{"compound": "Cs2U2TiS6", "space_group": "C2/m", "method": "r²SCAN+rVV10", "magnetisation μ0M [T]": 0.22, "Fermi-level spin polarization [%]": 100}
{"compound": "Rh2YEuB2N2", "space_group": "P4mm, No. 99", "method": "DFT-r2SCAN", "magnetisation μ0M [T]": 0.75, "Fermi-level spin polarization [%]": 65}
{"compound": "ZrYSb", "space_group": "P4/nmm, No. 129", "method": "r²SCAN+rVV10", "magnetisation μ0M [T]": 0.079, "Fermi-level spin polarization [%]": -24}
{"compound": "NbHgCs2Cl6", "space_group": "C2/m, No. 12", "method": "r²SCAN+rVV10", "magnetisation μ0M [T]": 0.031}
{"compound": "VP2O7", "space_group": "P-1, No. 2", "method": "r²SCAN+U", "magnetisation μ0M [T]": 0.085}
{"compound": "CrNb3B7", "space_group": "Cmcm, No. 63", "method": "DFT-r2SCAN", "magnetisation μ0M [T]": 0.12, "Fermi-level spin polarization [%]": 8}
{"compound": "Fe2UP2", "space_group": "I4/mmm, No. 139", "method": "DFT-r2SCAN", "magnetisation μ0M [T]": 0.18, "Fermi-level spin polarization [%]": -46}
{"compound": "Ba5Sn2As", "space_group": "I4/mcm", "method": "DFT-r2SCAN", "magnetisation μ0M [T]": 0.035, "Fermi-level spin polarization [%]": 68}